Calculated properties

| Formula | Space group | Case | Functional | Remark | Result | experiment |
|---|---|---|---|---|---|---|
| B1 YN | - | Pb dopant on an Y site, 1 in 16 | PBEsol | doubtful | net spin moment of the cell 0.258 μB; largest spin moment on one atom 0.050 μB | - |
| chalcopyrite ZnGeN2(1 1 0) surface | - | 4.8 Å film | HSE06 | - | calculated band gap 2.59 eV | bulk ZnGeN2 (Pna21): band gap = 3.3 eV (approximate value) |
| Ti3NbMn4 | Pmmm | vanadium dopant on a Ti site (14-fold site), 1 in 12 | HSEsol | - | density of states within about 0.4 eV of the Fermi level 0.747 states/eV per atom | - |
| Zr2BiAs | P63/mmc | - | rev-vdW-DF2 | - | density of states within about 0.4 eV of the Fermi level 0.357 states/eV per atom | - |
| ZrTiSn | P-62m | - | r2SCAN+SOC | - | density of states within about 0.4 eV of the Fermi level 0.690 states/eV per atom | - |
| Al4N2PAs | P3m1 | Si dopant on an As site, 1 in 4 | OFR2 | - | density of states within about 0.4 eV of the Fermi level 0.080 states/eV per atom | - |
| Mn2Fe3Ni2(1 0 0) surface | C2/m | 14.8 Å film | HSE06 | not the ground state; doubtful: it includes the strain energy of another functional's geometry | surface energy 1.43 J/m² | - |
| Ti3NbNi4 | I4mm | - | RPA@r2SCAN | - | formation energy -0.25 eV per atom | - |
| Sn2InSbSe5 | Cmc21 | - | LDA | - | calculated smallest direct gap 0.941 eV | - |
| Sr3In4Al2(0 1 0) surface | C2/m | 4.9 Å film | HSE06 | - | density of states within about 0.2 eV of the Fermi level 0.432 states/eV per atom | - |
| LaSc2Ga4(1 0 0) surface | Immm | 10.2 Å film | r²SCAN | - | surface energy 1.39 J/m² | - |
| Ga3AlN2P2 | Amm2 | Pb dopant on an Al site, 1 in 4 | r²SCAN | - | lattice constant a 3.578 Å; lattice constant b 7.078 Å; lattice constant c 9.985 Å; mean distance from the doped site to its 2 nearest neighbours 2.402 Å; change in volume per atom 3.390 % | - |
| GaBAs2 | I-42d | - | r2SCAN+D4 | - | calculated widest gap near the Fermi level 1.103 eV; calculated gap between filled and empty levels 1.103 eV | - |
| Ba8Pt2Pd3 | C2/m | neutral Pd-on-Pt antisite defect, 26-atom cell, from the pure elements | HSE06 | doubtful: it includes the strain energy of another functional's geometry | formation energy 0.51 eV | - |
| Mn3Sn(10-10) surface | P63/mmc | 4.6 Å film | LDA | doubtful: the run may have ended in a false, metastable or unconverged electronic or spin state | net magnetic moment 0.00 μB per atom | - |
| La2Ag2Sn3 | P21/m | - | LDA | - | density of states within about 0.4 eV of the Fermi level 0.314 states/eV per atom | - |
| Ag5Cu3 | P-4m2 | neutral vacant Ag site (site 3 of 4), 32-atom cell | r²SCAN | - | mean outward shift of the defect site's first shell of neighbours -0.054 Å; largest shift of a host atom 0.132 Å | - |
| SmRuGe | P4/nmm | (100) surface, 4.3 Å film | PBEsol | - | surface energy 1.36 J/m² | - |
| MoWRu6Ge8 | R3 | - | SCAN | doubtful: it includes the strain energy of another functional's geometry | energy of mixing from WRu3Ge4 and MoRu3Ge4 in the R3 structure -3.471 meV/atom | - |
| PdPt3Ge2(1 1 0) surface | Pmc21 | 9.9 Å film | r2SCAN+SOC | - | calculated band gap 0.00 eV | - |
| cubic perovskite BaNbO3 | - | Re dopant on a Nb site, 1 in 8 | r2SCAN+SOC | doubtful | density of states within about 0.4 eV of the Fermi level 0.248 states/eV per atom | - |
| NaTl2CrCl6(11-20) surface | P-3m1 | 6.9 Å film | r2SCAN+rVV10 | - | largest spin moment on one atom 2.801 μB | - |
| Heusler ScPt2In(1 1 0) surface | - | 6.9 Å film | r2SCAN+SOC | doubtful: it includes the strain energy of another functional's geometry | surface energy 1.17 J/m² | - |
| KBiSeTe | R3m | - | LDA | - | calculated smallest direct gap 1.205 eV | - |